* Hf-Cu-Zn compound HfCu4Zn (F-43m): DFT-r2SCAN nearest neighbours (Cu–Cu) 2.41 Å, nearest neighbours (Cu–Zn) 2.84 Å, nearest neighbours (Hf–Cu) 2.84 Å
* Tl2AgMnBr6 (thallium silver manganese bromide) (C2/m): r2SCAN+U+rVV10 nearest neighbours (Mn–Br) 2.59 Å, nearest neighbours (Ag–Br) 2.66 Å, nearest neighbours (Tl–Br) 3.33 Å